Computed values

With DD-RSH-CAM, we obtain for a strontium dopant on a germanium site in zinc-blende GeSi [F-43m] (remark: a charge may not be stable; not converged with the cell's size) a transition level above valence band (-1/-2) of 0.77 eV and a transition level below conduction band (-1/-2) of 0.23 eV. With HSE06, we obtain for a silver dopant on a gallium site in β-Ga2O3 [C2/m] (ground-state configuration in each charge state) (remark: not checked against measurements) a transition level above valence band (0/-1) of 2.29 eV, a pressure coefficient of the transition level's height above the valence band (0/-1) of 21 meV/GPa and a pressure coefficient of the transition level's depth below the conduction band (0/-1) of 26 meV/GPa. With HSE06, we obtain for a chromium dopant on a titanium site in anatase (TiO2) (ground-state configuration in each charge state) (remark: not checked against measurements) a transition level above valence band (+1/0) of 1.24 eV, a pressure coefficient of the transition level's height above the valence band (+1/0) of -8 meV/GPa and a pressure coefficient of the transition level's depth below the conduction band (+1/0) of 6 meV/GPa. With HSE06, we obtain for an iron dopant on an aluminum site in alpha-Al2O3 (ground-state configuration in each charge state) (remark: not checked against measurements) a transition level above valence band (+1/0) of 1.16 eV, a pressure coefficient of the transition level's height above the valence band (+1/0) of 23 meV/GPa and a pressure coefficient of the transition level's depth below the conduction band (+1/0) of 28 meV/GPa.